Calculations on InAs (P4_2/mnm) with r2SCAN+rVV10 yield a splitting of the top two valence bands of 0.00 eV.
With r2SCAN meta-GGA, we obtain for KHPO3F (P2_1) a number of electrons in occupied 2p states per O atom of 5.0, a barycentre of the filled part of the O 2p band referenced to the valence band edge E_v of -2.33 eV, a number of electrons in occupied 2p states per F atom of 5.6 and a barycentre of the filled part of the F 2p band referenced to the valence band edge E_v of -4.98 eV.
With r2SCAN meta-GGA, we obtain for LaScIn2 (P4/mmm) an Im ε_inter at ħω = 0.5 eV of 24, an Im ε_inter at ħω = 0.75 eV of 44, an Im ε_inter at ħω = 1 eV of 40, an Im ε_inter at ħω = 1.25 eV of 33, an Im ε_inter at ħω = 1.5 eV of 27 and an Im ε_inter at ħω = 2 eV of 25.
With r2SCAN meta-GGA, we obtain for EuIr2P2 (P3_221) a magnetic moment of 0.00 Bohr magnetons per atom.
Calculations on SrCuSi2 (P21/m) with r2SCAN meta-GGA yield a volume per atom of 19.3 Å³/atom.
With r2SCAN shifted to the HSE06 gap, we obtain for RuPSe (P21/c) a n_∞ of 4.06, a high-frequency dielectric constant of 16.4, a refractive index at 589 nm of 4.50, a Δn (long-wavelength limit) of 0.099, a birefringence (λ = 589 nm) of 1.150 and a direct optical absorption onset E_onset at 1 μm⁻¹ of 1.56 eV.
Calculations on Cs3BiSe3 (P2_13) with r2SCAN+rVV10 yield an electric field gradient (EFG) V_zz at bismuth nuclei of -32.6 ×10²¹ V/m², a Bi quadrupolar asymmetry parameter η_Q of 0.00, a magnitude of C_Q(Bi) of 332 MHz, a highest zero-field quadrupole resonance frequency of the Bi nuclei of 55.4 MHz, an electric field gradient (EFG) V_zz at selenium nuclei of 32.9 ×10²¹ V/m² and a Se quadrupolar asymmetry parameter η_Q of 0.13.
Calculations on YScRh2 (P4/mmm) with r2SCAN meta-GGA (remark: metallic, and in good metals electrons carry most of the heat) yield a B/G of 2.94, a longitudinal acoustic velocity of 4.97 km s⁻¹, a v_t of 2.40 km s⁻¹, an average sound velocity of 2.70 km s⁻¹, a T_Debye of 306 K and a minimum lattice contribution to the thermal conductivity of 0.79 W m⁻¹ K⁻¹.
With r2SCAN meta-GGA, we obtain for DyNi2B2 (C2/c) a B–B nearest-neighbor distance of 1.76 Å, a Ni–B nearest-neighbor distance of 2.01 Å and a Dy–B nearest-neighbor distance of 2.69 Å.
With r2SCAN+rVV10, we obtain for Cs2Te2 (Pbam) a modulus of rigidity of 10.1 GPa, an E-modulus of 24.9 GPa, a Poisson's ratio (μ) of 0.24, a ρ of 4.94 g/cm3, a bulk modulus −V(∂P/∂V) of 15.6 GPa and a Ranganathan–Ostoja-Starzewski anisotropy index of 0.15.
With r2SCAN meta-GGA, we obtain for Cs2Ti(BO3)2 (R-3m) a m*_DOS (electrons) of 2.5 mₑ, a CB effective density of states at 300 K of 9.9e+19 cm^-3, a gap to the next-higher conduction band of 0.43 eV, a m_h of 1.7 mₑ, a density of states effective mass of holes of 3.4 mₑ and an effective density of states in the valence band at 300 K of 1.6e+20 cm^-3.
Calculations on MnFeSn4 (I422) with r2SCAN meta-GGA yield a mean net atomic charge of Mn from Bader analysis of 0.28 e, a mean net atomic charge of Fe from Bader analysis of -0.03 e and a mean net atomic charge of Sn from Bader analysis of -0.06 e.